Simulation summary

Crystal  Space group  Functional  Result
monoclinic Ti<sub>4</sub>V<sub>2</sub>Ge<sub>3</sub>C<sub>3</sub>  C2/c, #15  r²SCAN  plasma frequency 3.64 eV; √⟨v_F²⟩ 3.75 ×10⁵ m/s; interconnect figure of merit ρλ 15.3 ×10⁻¹⁶ Ω m²; minimum unscreened plasma frequency 2.58 eV; largest principal value of ω<sub>p</sub> 4.12 eV; resistivity × MFP along the best axis 12.4 ×10⁻¹⁶ Ω m²
monoclinic YPtAl<sub>11</sub>  C2/m, #12  r²SCAN  plasma frequency 5.88 eV; √⟨v_F²⟩ 7.21 ×10⁵ m/s; interconnect figure of merit ρλ 11.0 ×10⁻¹⁶ Ω m²; minimum unscreened plasma frequency 4.83 eV; largest principal value of ω<sub>p</sub> 6.82 eV; resistivity × MFP along the best axis 8.51 ×10⁻¹⁶ Ω m²
tetragonal LaRh<sub>2</sub>As<sub>2</sub>  P4/nmm, #129  r²SCAN  plasma frequency 3.17 eV; √⟨v_F²⟩ 3.64 ×10⁵ m/s; interconnect figure of merit ρλ 19.3 ×10⁻¹⁶ Ω m²; minimum unscreened plasma frequency 1.84 eV; largest principal value of ω<sub>p</sub> 3.66 eV; resistivity × MFP along the best axis 14.8 ×10⁻¹⁶ Ω m²
ScMgZrAl  F-43m  r²SCAN  plasma frequency 2.68 eV; √⟨v_F²⟩ 2.98 ×10⁵ m/s; interconnect figure of merit ρλ 22.7 ×10⁻¹⁶ Ω m²
cubic MgHfRhPt  F-43m, #216  r²SCAN  plasma frequency 6.09 eV; √⟨v_F²⟩ 6.27 ×10⁵ m/s; interconnect figure of merit ρλ 8.81 ×10⁻¹⁶ Ω m²
monoclinic Ti<sub>2</sub>Mn<sub>4</sub>Ga<sub>3</sub>  C2/m, #12  r²SCAN  plasma frequency 1.97 eV; √⟨v_F²⟩ 3.08 ×10⁵ m/s; interconnect figure of merit ρλ 41.5 ×10⁻¹⁶ Ω m²; minimum unscreened plasma frequency 0.95 eV; largest principal value of ω<sub>p</sub> 2.98 eV; resistivity × MFP along the best axis 18.8 ×10⁻¹⁶ Ω m²
Fe2NiB2  P4/mbm  r²SCAN  plasma frequency 4.27 eV; √⟨v_F²⟩ 3.77 ×10⁵ m/s; interconnect figure of merit ρλ 11.8 ×10⁻¹⁶ Ω m²; minimum unscreened plasma frequency 3.98 eV; largest principal value of ω<sub>p</sub> 4.81 eV; resistivity × MFP along the best axis 9.10 ×10⁻¹⁶ Ω m²
monoclinic La<sub>4</sub>GaTeSe<sub>2</sub>  P2/m, #10  r²SCAN+rVV10  plasma frequency 2.82 eV; √⟨v_F²⟩ 4.07 ×10⁵ m/s; interconnect figure of merit ρλ 27.5 ×10⁻¹⁶ Ω m²; minimum unscreened plasma frequency 2.54 eV; largest principal value of ω<sub>p</sub> 3.12 eV; resistivity × MFP along the best axis 25.0 ×10⁻¹⁶ Ω m²
rhombohedral CrCo<sub>2</sub>Ni  R-3m, #166  r²SCAN  plasma frequency 3.19 eV; √⟨v_F²⟩ 2.26 ×10⁵ m/s; interconnect figure of merit ρλ 12.8 ×10⁻¹⁶ Ω m²; minimum unscreened plasma frequency 3.12 eV; largest principal value of ω<sub>p</sub> 3.32 eV; resistivity × MFP along the best axis 12.1 ×10⁻¹⁶ Ω m²
tetragonal ScMg<sub>4</sub>Au<sub>5</sub>  P4/mmm, #123  r²SCAN  plasma frequency 6.75 eV; √⟨v_F²⟩ 9.58 ×10⁵ m/s; interconnect figure of merit ρλ 10.8 ×10⁻¹⁶ Ω m²; minimum unscreened plasma frequency 6.38 eV; largest principal value of ω<sub>p</sub> 6.93 eV; resistivity × MFP along the best axis 10.0 ×10⁻¹⁶ Ω m²
Y3Ir2Ge4  C2/m  r²SCAN  plasma frequency 2.72 eV; √⟨v_F²⟩ 3.54 ×10⁵ m/s; interconnect figure of merit ρλ 26.1 ×10⁻¹⁶ Ω m²; minimum unscreened plasma frequency 2.12 eV; largest principal value of ω<sub>p</sub> 3.05 eV; resistivity × MFP along the best axis 21.9 ×10⁻¹⁶ Ω m²
Y4Co3  R-3m  r²SCAN  plasma frequency 2.07 eV; √⟨v_F²⟩ 3.53 ×10⁵ m/s; interconnect figure of merit ρλ 43.7 ×10⁻¹⁶ Ω m²; minimum unscreened plasma frequency 1.81 eV; largest principal value of ω<sub>p</sub> 2.19 eV; resistivity × MFP along the best axis 38.7 ×10⁻¹⁶ Ω m²
tetragonal BaPtCuSb<sub>2</sub>  P4/nmm, #129  r²SCAN  plasma frequency 3.86 eV; √⟨v_F²⟩ 6.41 ×10⁵ m/s; interconnect figure of merit ρλ 22.4 ×10⁻¹⁶ Ω m²; minimum unscreened plasma frequency 2.38 eV; largest principal value of ω<sub>p</sub> 4.41 eV; resistivity × MFP along the best axis 17.6 ×10⁻¹⁶ Ω m²
tetragonal TaNbRhAu  P4mm, #99  r²SCAN  plasma frequency 4.14 eV; √⟨v_F²⟩ 3.97 ×10⁵ m/s; interconnect figure of merit ρλ 12.4 ×10⁻¹⁶ Ω m²; minimum unscreened plasma frequency 2.89 eV; largest principal value of ω<sub>p</sub> 4.64 eV; resistivity × MFP along the best axis 10.0 ×10⁻¹⁶ Ω m²
rhombohedral Y<sub>8</sub>AuAs<sub>3</sub>Te<sub>4</sub>  R-3m, #166  r²SCAN+rVV10  plasma frequency 2.09 eV; √⟨v_F²⟩ 3.13 ×10⁵ m/s; interconnect figure of merit ρλ 41.8 ×10⁻¹⁶ Ω m²; minimum unscreened plasma frequency 2.08 eV; largest principal value of ω<sub>p</sub> 2.10 eV; resistivity × MFP along the best axis 40.7 ×10⁻¹⁶ Ω m²
tetragonal Li<sub>3</sub>Hg<sub>2</sub>Tl  P4/mmm, #123  r²SCAN  plasma frequency 7.75 eV; √⟨v_F²⟩ 12.1 ×10⁵ m/s; interconnect figure of merit ρλ 10.2 ×10⁻¹⁶ Ω m²; minimum unscreened plasma frequency 6.96 eV; largest principal value of ω<sub>p</sub> 8.12 eV; resistivity × MFP along the best axis 9.36 ×10⁻¹⁶ Ω m²